First-principles data

optB88-vdW predicts that TaSn (P213) has an energy of formation of 0.28 eV/atom.